DFT results

crystal & space group & system & functional & remark & result \\
\hline
MgCdHg3ZnTe6 & P1 & under uniaxial strain of +3.6% in the [010] direction, other dimensions fixed & r²SCAN & - & strain energy E_s 7.858 meV/atom; tension-positive uniaxial stress 2.077 GPa \\
NaNb4O5F & P4/mmm & +2% (001) biaxial strain & r²SCAN & doubtful & strain energy E_s 14.80 meV/atom \\
ordered ZnS0.5Se0.5 & P3m1 & -4.5% biaxial strain parallel to (0001), zero out-of-plane strain & PET-OMat-S (machine-learned potential) & - & strain energy E_s 45.84 meV/atom; average in-plane stress (tensile positive) -8.194 GPa \\
PrBi2O4I & P4/mmm & +1% uniaxial strain parallel to [100] & SevenNet-l3i5 (machine-learned potential) & - & strain energy E_s 0.646 meV/atom; tension-positive uniaxial stress 1.045 GPa \\
CdIn2Se4 & P-42m & +2.25% shear strain between [110] and [001] & DFT-LDA & - & strain energy E_s 1.021 meV/atom; shear component of the stress tensor 0.544 GPa \\
ordered GaP0.5Sb0.5 & P-4m2 & +1.2% (001) biaxial strain & GGA-PBE & - & strain energy E_s 1.913 meV/atom; average in-plane stress (tensile positive) 1.124 GPa \\
cubic strontium titanate & - & -3% uniaxial strain parallel to [111] & GGA-PBEsol & - & strain energy E_s 9.914 meV/atom; tension-positive uniaxial stress -8.889 GPa \\
ordered CsCl0.2Br0.8 & I4/m & [100]–[001] shear strain: +3% & BLYP & - & strain energy E_s 0.612 meV/atom; shear component of the stress tensor 0.128 GPa \\
TiMoSe4 & P-6m2 & under uniaxial strain of +2% in the [0001] direction, other dimensions fixed & PBE+D3(BJ) & - & strain energy E_s 0.907 meV/atom; tension-positive uniaxial stress 0.983 GPa \\
MgGeN2 & R3m & -2% biaxial strain in the (0001) plane & DFT-LDA & - & strain energy E_s 10.55 meV/atom; average in-plane stress (tensile positive) -7.524 GPa \\
CdGeSb2Se5 & P3m1 & +1% (0001) biaxial strain & rev-vdW-DF2 & - & strain energy E_s 1.328 meV/atom; average in-plane stress (tensile positive) 0.899 GPa \\
iron(III) niobate (FeNbO4) & Cmmm & -2% (001) biaxial strain & CHGNet 0.3.0 (machine-learned potential) & not the ground state & strain energy E_s 8.039 meV/atom; average in-plane stress (tensile positive) -5.647 GPa \\
SnGeSi2O8 & Cmm2 & -3% (001) biaxial strain & MACE-MPA-0 (machine-learned potential) & - & strain energy E_s 23.10 meV/atom; average in-plane stress (tensile positive) -13.85 GPa \\
InAlN2 & P3m1 & +1.5% uniaxial strain along [0001] & PET-OMat-S (machine-learned potential) & - & strain energy E_s 2.317 meV/atom; tension-positive uniaxial stress 3.802 GPa \\
Ta5Nb & P2/m & +2.4% uniaxial strain parallel to [001] & revPBE & doubtful: it includes the strain energy of another functional's geometry & strain energy E_s -2.452 meV/atom \\
ZrTiNb2N4 & R3m & -2% (0001) biaxial strain & PET-OMat-S (machine-learned potential) & - & strain energy E_s 8.178 meV/atom; average in-plane stress (tensile positive) -6.211 GPa \\
Ba2CaTi3O9 & Cmmm & [001]–[100] shear strain: +3.6% & GGA-PBEsol & - & strain energy E_s 5.612 meV/atom; shear component of the stress tensor 4.126 GPa \\
Cd3Mg3S5Te & P3m1 & +4.5% shear strain between [0001] and [1-100] & GGA-PBEsol & - & strain energy E_s 2.176 meV/atom; shear component of the stress tensor 0.600 GPa \\
Ga2AlAs3 & Imm2 & -0.8% uniaxial strain parallel to [010] & PET-OMat-S (machine-learned potential) & - & strain energy E_s 0.504 meV/atom; tension-positive uniaxial stress -0.844 GPa \\
ordered Zr0.5Ti0.5O2 & I-4m2 & +0.5% uniaxial strain parallel to [110] & SevenNet-l3i5 (machine-learned potential) & - & strain energy E_s 0.116 meV/atom; tension-positive uniaxial stress 0.567 GPa \\
CsRbGe2Cl6 & Pm & +1.6% uniaxial strain parallel to [100] & SevenNet-0 (machine-learned potential) & - & strain energy E_s 0.296 meV/atom; tension-positive uniaxial stress 0.162 GPa \\
hcp silver & P63/mmc & -3% (0001) biaxial strain & GGA-PBE & doubtful & strain energy E_s 18.08 meV/atom \\
CoNi3Si4 & R3 & -2% (0001) biaxial strain & MACE-MPA-0 (machine-learned potential) & - & strain energy E_s 9.182 meV/atom; average in-plane stress (tensile positive) -6.889 GPa \\
Sr3Hf3Al16 & C2/m & -1% (001) biaxial strain & PET-OMAD-S (machine-learned potential) & - & strain energy E_s 1.579 meV/atom; average in-plane stress (tensile positive) -1.267 GPa \\
PtNi5 & Pmmm & -1% uniaxial strain parallel to [001] & PET-OMat-S (machine-learned potential) & - & strain energy E_s 0.800 meV/atom; tension-positive uniaxial stress -2.277 GPa \\
L12 MnNi3 & Pm-3m & -1.5% biaxial strain in the (001) plane & MEAM (force field) & - & strain energy E_s 3.501 meV/atom; average in-plane stress (tensile positive) -3.398 GPa \\
ordered AlP0.5As0.5 & R3m & -3.6% biaxial strain parallel to (11-20), zero out-of-plane strain & PBE+D3(BJ) & - & strain energy E_s 36.37 meV/atom; average in-plane stress (tensile positive) -7.996 GPa \\
1T-hafnium disulfide & P-3m1 & [1-100]–[0001] shear strain: +1.5% & DFT-LDA & - & strain energy E_s 0.178 meV/atom; shear component of the stress tensor 0.183 GPa \\
Ba2ZrTiO6 & P4/mmm & -2% (110) biaxial strain & PET-MAD-S 1.6 (machine-learned potential) & - & strain energy E_s 12.56 meV/atom; average in-plane stress (tensile positive) -7.604 GPa \\
GeSSe & P3m1 & -0.8% biaxial strain in the (0001) plane & SevenNet-l3i5+D3(BJ) (machine-learned potential) & - & strain energy E_s 1.164 meV/atom; average in-plane stress (tensile positive) -1.169 GPa \\
cubic barium titanate & - & [110]–[001] shear strain: +1.5% & PBE+U & - & strain energy E_s 1.094 meV/atom; shear component of the stress tensor 1.753 GPa \\
Zr2Se3S & Cm & -0.5% biaxial strain in the (100) plane & GFN1-xTB (tight binding) & doubtful: it relaxed to a cell whose proportions differ from the given one's by over 8% & strain energy E_s 0.363 meV/atom; average in-plane stress (tensile positive) -0.500 GPa \\